Simulation summary

| compound | symmetry | case | theory | remark | result |
|---|---|---|---|---|---|
| manganese nickel selenide (MnNi<sub>3</sub>Se<sub>4</sub>) | P-43m | Se-site As (AsSe), on 1 of 16 sublattice sites | DFT (r2SCAN) | doubtful: the average over energy may be far from the value at the Fermi level itself, and can even change the other way | D(E) averaged from about 0.4 eV below to about 0.4 eV above E<sub>F</sub> 0.637 states/eV per atom |
| intermetallic TiCoNi<sub>6</sub> | P4/mmm | - | DFT-PBEsol | - | D(E) averaged from about 0.4 eV below to about 0.4 eV above E<sub>F</sub> 1.135 states/eV per atom; near-E<sub>F</sub> spin polarization -54.47 %; largest atomic spin magnetic moment 1.816 Bohr magnetons; MAE (positive for easy axis) -0.043 meV per atom; magnetocrystalline anisotropy constant K (K > 0 for an easy axis) -0.642 MJ/m³; orbital moment of the most magnetic element 0.128 Bohr magnetons |